Calculated properties

When HgBeTe2 (Cm) is calculated with HSE06 + spin-orbit coupling, the undoped conductivity over relaxation time (best conducting, 900 K) is 0.0015 ×10¹⁸ per Ω m s, the undoped conductivity over relaxation time (second, 900 K) is 0.0014 ×10¹⁸ per Ω m s and the undoped conductivity over relaxation time (third, 900 K) is 0.00036 ×10¹⁸ per Ω m s.

We ran DFT-r2SCAN on Mg6Se5S (No. 12) (absolute temperature 300 K) and found that its median free path (heat carriers) is 42 nm, its median speed (heat carriers) is 3.3 km/s and its median lifetime (heat carriers) is 14 ps.